Compound; System; Method; Remark; Result
amorphous ternary oxide containing indium and gallium in a mole ratio of 1 to 1; O atom (neighbours In at 2.04 Å (which has 5 O), In at 2.10 Å (6 O), In at 2.11 Å (6 O)), defect-free, quenched sample 5; r2SCAN ΔSCF; "not checked against measurements; a learned potential made the glass"; core-level O 1s binding-energy shift (relative to its element's mean in the defect-free film) -1.23 eV
amorphous ternary oxide containing gallium and zinc in a mole ratio of 5 to 1; "O atom (of a hydroxyl; neighbours Ga at 1.87 Å (which has 4 O), Ga at 1.91 Å (4 O); H at 0.988 Å; 0.99 Å from the defect) at two interstitial H from a split H2 (charge 0; as one H on metal and a hydroxyl; the metals nearest to either H are Ga at 1.6 Å, Ga at 2.4 Å, Ga at 2.5 Å, Zn at 2.8 Å and Ga at 3.0 Å)"; r2SCAN ΔSCF; a learned potential made the glass; core-level O 1s binding-energy shift (relative to its element's mean in the defect-free film) 1.78 eV
amorphous ternary oxide containing indium and gallium in a mole ratio of 1 to 5; O atom (neighbours Ga at 1.98 Å (which has 5 O), Ga at 1.99 Å (5 O), In at 2.08 Å (4 O)), defect-free, quenched sample 7; r2SCAN ΔSCF; "not checked against measurements; a learned potential made the glass"; core-level O 1s binding-energy shift (relative to its element's mean in the defect-free film) -0.83 eV
metal-insulator-metal stack (monoclinic HfO₂(010), W(110) electrodes, O excess of 5.6 atoms/nm²); "O atom (bonded to 2 W at 2.08 to 2.23 Å, 1 Hf at 2.17 Å and 1 La at 2.79 Å; bonded to the added La; 1.7 Å into the monoclinic HfO2(010) from the electrode's outer plane) at La on Hf's site (2.7 Å into the monoclinic HfO2(010) from the electrode's outer plane) in a stack"; PBEsol ΔSCF on r2SCAN geometries; "atoms' shifts narrowly missed their lab check; one small model of the interface; includes a wider rearrangement of the stack; atoms move off their sites; the shift's zero is unsure by a few tenths of an eV"; "core-level O 1s binding-energy shift (relative to the mean line 3 to 5.5 Å from the metal in the monoclinic HfO2(010) without the defect) -0.60 eV; initial-state part of the O 1s shift (relative to the mean line 3 to 5.5 Å from the metal in the monoclinic HfO2(010) without the defect) 0.22 eV; final-state (screening) part of the O 1s shift (relative to the mean line 3 to 5.5 Å from the metal in the monoclinic HfO2(010) without the defect) -0.82 eV"